Computed values

According to r2SCAN+D3(BJ), the neutral point defect Sn<sub>i</sub> in zirconium titanium tin sulfide (ZrTiSnS<sub>6</sub>) (space group No. 156) (36 atoms per supercell, pure elements as reference) (remark: doubtful) has a defect formation energy of 1.05 eV.
According to PBEsol, the (110) surface of Ta4Mo5 (space group I4/mmm) (13.6 Å film) has a surface energy of 2.91 J/m².